First-principles data

[r²SCAN ΔSCF on HSE06 geometries] a-HfO2/a-InGa3Zn2O8 stack, O atom (bonded to 1 H at 1.00 Å, 1 Ga at 1.81 Å and 1 In at 2.16 Å; bonded to the added H; 3.6 Å into the amorphous InGa3Zn2O8 from the interface) at N on O's site with added H (charge 0; 4.9 Å into the amorphous InGa3Zn2O8 from the interface) in a stack (remark: atoms' shifts narrowly missed their lab check; one small model of the interface; includes a wider rearrangement of the stack): O 1s chemical shift from the average binding energy in the bulk-like region of the amorphous InGa3Zn2O8 in the absence of the defect = 0.59 eV
[LAK ΔSCF on r²SCAN geometries] non-crystalline In-Zn oxide of metal composition In:Zn = 1:1, O atom (neighbours Zn at 2.04 Å (which has 4 O), Zn at 2.05 Å (4 O), Zn at 2.07 Å (4 O), In at 2.07 Å (4 O); 2.31 Å from the defect) at an O vacancy (charge +2; the missing O was bonded to 2 In and 2 Zn; nearest metals In at 2.1 Å, In at 2.2 Å, Zn at 2.4 Å, Zn at 2.7 Å and Zn at 3.3 Å) (remark: not checked against measurements; a learned potential made the glass; without the cell's charged background, about 0.2 eV higher per unit of positive charge): EB(O 1s) − ⟨EB(O 1s, defect-free film)⟩ = 0.49 eV
[r²SCAN ΔSCF on HSE06 geometries] nitrided SiO2 on Si(001), O atom (bonded to 2 Si at 1.61 to 1.65 Å with an angle of 148°; 1.9 Å from the defect's centre; 0.3 Å into the amorphous SiO2 from the interface) at a regular Si-Si bond with added H and OH (charge 0; 1.0 Å into the Si from the interface) in a stack (remark: atoms' shifts narrowly missed their lab check; one small model of the interface): O 1s chemical shift from the average binding energy in the bulk-like region of the amorphous SiO2 in the absence of the defect = -0.64 eV
[HSE06 ΔSCF] amorphous ZrO2 on amorphous Al2O3, O atom (bonded to 3 Zr at 1.99 to 2.24 Å; 2.4 Å from the defect's centre; 0.7 Å into the amorphous ZrO2 from the interface) at an O vacancy (charge -1; spin moment 1 μB; 1.9 Å into the amorphous ZrO2 from the interface) in a stack (remark: atoms' shifts narrowly missed their lab check; one small model of the interface; the mean of any spin-split line): O 1s chemical shift from the average binding energy in the bulk-like region of the amorphous ZrO2 in the absence of the defect = -0.12 eV
[r²SCAN ΔSCF on r²SCAN+rVV10 geometries] hydroxylated bixbyite In2O3(111), with 3.4 bridging OH per nm², O atom (in HO2; bonded to H and O, and to In of the surface) of the adsorbed product of the step OH* + H2O2 → OOH* + H2O, coverage 0.56 per nm² (remark: not checked against measurements; the product may have lower forms; less sure, as electrons probably drifted into a level that the hole pulls down): BE(O 1s) − BE(O 1s of O bonded to H and O in gaseous H2O2) = -2.65 eV, final-state (screening) part of the O 1s shift relative to O bonded to H and O in gaseous H2O2 = -2.76 eV
[r²SCAN ΔSCF on HSE06 geometries] a-Al2O3/a-InGa3Zn2O8 stack, O atom (bonded to 1 Ga at 1.74 Å and 1 Zn at 1.81 Å with an angle of 123°; 4.0 Å from the defect's centre; 0.8 Å into the amorphous InGa3Zn2O8 from the interface) at N on O's site with added H (charge +6; 1.6 Å into the amorphous InGa3Zn2O8 from the interface) in a stack (remark: atoms' shifts narrowly missed their lab check; one small model of the interface; includes a wider rearrangement of the stack; an unsure alignment): change in the same atom's O 1s binding energy on introducing the defect = 0.15 eV
[HSE06 ΔSCF] a-HfO2/a-SiO2 stack, O atom (bonded to 1 Si at 1.66 Å and 2 Hf at 2.01 to 2.36 Å; 5.2 Å from the defect's centre; 1.1 Å into the amorphous HfO2 from the interface) at an O vacancy with added H (charge +3; 0.9 Å into the amorphous HfO2 from the interface) in a stack (remark: atoms' shifts narrowly missed their lab check; one small model of the interface; includes a wider rearrangement of the stack; atoms move off their sites; the passivant doesn't stay bonded at the defect): O 1s chemical shift from the average binding energy in the bulk-like region of the amorphous HfO2 in the absence of the defect = 2.15 eV
[HSE06 ΔSCF on r²SCAN+rVV10 geometries] β-Ga2O3 (010) surface without adsorbates, O atom (bonded to C; O-C 1.13 Å) of intact adsorbed Mo(CO)6, at a coverage of 0.73/nm² (remark: not checked against measurements; the surface is metastable, as it has a lower form; less sure, as electrons probably drifted into a level that the hole pulls down): core-level O 1s binding-energy shift relative to O bonded to C in gaseous hexacarbonylmolybdenum = 0.79 eV
[r²SCAN ΔSCF] rhombohedral lanthanum aluminum oxide, Hf–vacancy complex (Hf_Al–V_O), charge +1, atom: O with 1 Al at 1.86 Å, 1 Hf at 2.01 Å and 4 La at 2.59 to 2.93 Å, 2.0 Å from the defect (remark: such values missed their lab check): O 1s core-electron binding energy shift (ΔCEBE) relative to the pristine lattice = 0.44 eV, O 1s BE shift due to initial-state effects, relative to the perfect lattice = 0.63 eV, final-state contribution to the O 1s core-level shift relative to the perfect crystal = -0.19 eV
[r²SCAN ΔSCF on r²SCAN+rVV10 geometries] bare hexagonal La2O3(0001) surface, O atom (in CHO2; bonded to C, and to 2 La of the surface) of reacted HCOOH (split into CHO2 (on La) and H (on O)), at a coverage of 0.83/nm² (remark: not checked against measurements; other products may be lower; a little less sure, as it converged slowly): O 1s binding energy shift relative to O bonded to C in gas-phase HCOOH = -2.55 eV, final-state relaxation contribution to the O 1s chemical shift from oxygen bonded to carbon in the free HCOOH molecule = -2.00 eV
[PBEsol ΔSCF on r²SCAN+rVV10 geometries] am-Al2O3 with a surface OH concentration of 7.2 per nm², O atom (bonded to C and Si; accepting an H bond from O) of intact adsorbed SiPh(OMe)3, at a coverage of 0.45/nm² (remark: not checked against measurements; one small patch, and a learned potential made the glass; the surface is metastable, as it has a lower form): core-level O 1s binding-energy shift (relative to O bonded to C and Si in gaseous SiPh(OMe)3) = 0.36 eV
[r²SCAN ΔSCF] non-crystalline In-Ga oxide of metal composition In:Ga = 1:2, O atom (neighbours Ga at 1.90 Å (which has 5 O), In at 2.12 Å (5 O), In at 2.14 Å (5 O); 2.47 Å from the defect) at interstitial H (charge -1; as H on metal; nearest metals Ga at 1.6 Å, In at 2.1 Å, Ga at 2.8 Å, Ga at 2.8 Å and Ga at 2.8 Å) (remark: not checked against measurements; a learned potential made the glass; usually not the lowest form at this charge; without the cell's charged background, about 0.2 eV higher per unit of positive charge): EB(O 1s) − ⟨EB(O 1s, defect-free film)⟩ = -0.74 eV
[LAK ΔSCF on r²SCAN geometries] amorphous In-Ga-Zn oxide (In:Ga:Zn = 4:1:1), O atom (neighbours Ga at 2.04 Å (which has 5 O), In at 2.19 Å (4 O), In at 2.20 Å (4 O), In at 2.21 Å (5 O); 2.54 Å from the defect) at an O vacancy with one H 2.5 Å away (charge -1; as H on metal; the missing O was bonded to 4 In; the metals nearest to the vacant site are In at 1.9 Å, In at 2.0 Å, In at 2.0 Å, In at 2.4 Å and In at 3.7 Å) (remark: not checked against measurements; a learned potential made the glass; the structure isn't a minimum in HSE06; it may ionize in a larger cell; metals trap two of the electrons, and in HSE06 such forms are almost never as stable as charge +1; includes a lasting rearrangement of the glass; without the cell's charged background, about 0.2 eV higher per unit of positive charge): EB(O 1s) − ⟨EB(O 1s, defect-free film)⟩ = 0.13 eV
[r²SCAN ΔSCF on r²SCAN+rVV10 geometries] hydroxylated wurtzite ZnO(0001) with a bridging OH density of 5.6 × 10¹⁴ cm⁻², O atom (bonded to H and O, and to Zn of the surface; donating an H bond to O; one of 2 alike) of intact adsorbed H2O2, at a coverage of 0.92/nm² (remark: not checked against measurements; the slab has an unscreened polarization field; at best metastable, as a reacted form is lower; a bond of the surface opens; less sure, as electrons probably drifted into a level that the hole pulls down): BE(O 1s) − BE(O 1s of O bonded to H and O in gaseous H2O2) = -5.07 eV, final-state (screening) part of the O 1s shift relative to O bonded to H and O in gaseous H2O2 = -2.97 eV
[PBEsol ΔSCF on r²SCAN geometries] monoclinic hafnium dioxide (#14), Ti–N complex (Ti_Hf–N_i), charge -1, on the O site with 3 Hf at 2.04 to 2.14 Å, atom: O with 1 N at 1.46 Å, 1 Ti at 1.95 Å and 2 Hf at 2.17 to 2.72 Å, part of the defect (remark: such values missed their lab check): O 1s core-level shift with respect to the site-averaged pristine bulk value = 0.97 eV
[r²SCAN ΔSCF on HSE06 geometries] amorphous HfO2 on amorphous In2O3, O atom (bonded to 3 In at 2.03 to 2.16 Å; 3.0 Å from the defect's centre; 4.2 Å into the amorphous In2O3 from the interface) at an O vacancy (charge 0; 1.3 Å into the amorphous In2O3 from the interface) in a stack (remark: atoms' shifts narrowly missed their lab check; one small model of the interface): change in the same atom's O 1s binding energy on introducing the defect = 0.02 eV
[PBEsol ΔSCF on HSE06 geometries] amorphous HfO2 on amorphous Al2O3, O atom (bonded to 3 Al at 1.73 to 1.94 Å; 3.7 Å from the defect's centre; 3.7 Å into the amorphous Al2O3 from the interface) at interstitial H (charge -1; 4.7 Å into the amorphous Al2O3 from the interface) in a stack (remark: atoms' shifts narrowly missed their lab check; one small model of the interface; not converged with the cell's size): change in the same atom's O 1s binding energy on introducing the defect = -0.43 eV, contribution of initial-state effects to the oxygen 1s XPS shift compared with the same atom without the defect = -0.39 eV
[PBEsol ΔSCF on r²SCAN geometries] orthorhombic Hf0.5Zr0.5O2 capacitor with TiN(111) electrodes and an excess of 5.6 oxygen atoms per nm², O atom (bonded to 2 Ti at 2.02 Å and 2 Zr at 2.08 to 2.80 Å; 2.3 Å from the defect's centre; 1.4 Å outside the electrode's outer plane that the polarization points away from) at interstitial F (2.1 Å into the orthorhombic Hf0.5Zr0.5O2 from the electrode's outer plane that the polarization points away from) in a stack (remark: atoms' shifts narrowly missed their lab check; one small model of the interface; the oxide has a head-to-head domain wall; the shift's zero is unsure by a few tenths of an eV): O 1s core-level binding-energy shift relative to the mean line 3 to 5.5 Å from the metal in the defect-free orthorhombic Hf0.5Zr0.5O2 = -1.24 eV, initial-state part of the O 1s shift (relative to the mean line 3 to 5.5 Å from the metal in the orthorhombic Hf0.5Zr0.5O2 without the defect) = -0.67 eV, final-state (screening) part of the O 1s shift (relative to the mean line 3 to 5.5 Å from the metal in the orthorhombic Hf0.5Zr0.5O2 without the defect) = -0.57 eV
[LAK ΔSCF on r²SCAN geometries] non-crystalline Ga-Zn oxide of metal composition Ga:Zn = 1:5, O atom (of a hydroxyl; neighbours Zn at 1.99 Å (which has 4 O), Zn at 2.00 Å (5 O), Zn at 2.07 Å (5 O); H at 1.008 Å; 1.01 Å from the defect) at interstitial H (charge +1; as a hydroxyl; nearest metals Zn at 2.4 Å, Zn at 2.5 Å, Zn at 2.5 Å, Zn at 2.6 Å and Zn at 2.8 Å) (remark: a learned potential made the glass; includes a lasting rearrangement of the glass; without the cell's charged background, about 0.2 eV higher per unit of positive charge): EB(O 1s) − ⟨EB(O 1s, defect-free film)⟩ = 0.62 eV
[r²SCAN ΔSCF on HSE06 geometries] a-Hf0.5Zr0.5O2/a-SiO2 stack, O atom (bonded to 2 Hf at 2.05 to 2.21 Å and 2 Zr at 2.14 to 2.83 Å; 4.9 Å from the defect's centre; 2.8 Å into the amorphous Hf0.5Zr0.5O2 from the interface) at an O vacancy (charge +2; 5.6 Å into the amorphous Hf0.5Zr0.5O2 from the interface) in a stack (remark: atoms' shifts narrowly missed their lab check; one small model of the interface; includes a wider rearrangement of the stack): change in the same atom's O 1s binding energy on introducing the defect = 0.25 eV
[r²SCAN ΔSCF] amorphous In-Zn oxide (In:Zn = 1:3), O atom (neighbours Zn at 1.93 Å (which has 4 O), Zn at 1.98 Å (4 O), Zn at 2.03 Å (4 O), In at 2.25 Å (5 O)), defect-free, quenched sample 7 (remark: not checked against measurements; a learned potential made the glass): EB(O 1s) − ⟨EB(O 1s, defect-free film)⟩ = 0.46 eV
[HSE06 ΔSCF on r²SCAN geometries] non-crystalline In-Ga oxide of metal composition In:Ga = 1:5, O atom (neighbours Ga at 1.83 Å (which has 4 O), Ga at 1.86 Å (4 O), In at 2.07 Å (5 O)), pristine, quenched model 6 (remark: not checked against measurements; a learned potential made the glass): EB(O 1s) − ⟨EB(O 1s, defect-free film)⟩ = -0.04 eV
[LAK ΔSCF on r²SCAN geometries] a-InGaZnO (In:Ga:Zn = 2:1:2), O atom (neighbours Ga at 1.83 Å (which has 4 O), Zn at 1.97 Å (3 O), In at 2.13 Å (4 O); 2.75 Å from the defect) at an O vacancy (charge 0; the missing O was bonded to 2 In and 1 Zn; nearest metals In at 1.7 Å, In at 1.9 Å, Zn at 2.0 Å, Zn at 2.9 Å and Ga at 3.6 Å) (remark: not checked against measurements; a learned potential made the glass): EB(O 1s) − ⟨EB(O 1s, defect-free film)⟩ = -0.21 eV
[RPBE ΔSCF on r²SCAN+rVV10 geometries] bare (010) surface of NiSi (space group Pnma, b < a and b < c), O atom (bonded to C; one of 5 alike) of intact adsorbed Cr(CO)6, at a coverage of 0.89/nm² (remark: not checked against measurements; the thin slab distorts; the surface is metastable, as it has a lower form; at best metastable, as a reacted form is lower): BE(O 1s) + Φ(adsorbate-free surface) − BE(O 1s, O bonded to C in Cr(CO)6 gas) = -2.40 eV